DFT results

r2SCAN+D3(BJ)-ATM run on laurionite-type BaHOI, Ba-site Y, 1 in 8 finished: net spin moment of the cell = 1 μB
r2SCAN+D3(BJ) run on potassium aurate(III) (KAuO2) (space group Cmcm), neutral K vacancy, 48-atom cell finished: net spin moment of the cell = 1 μB, largest spin moment on one atom = 0.043 μB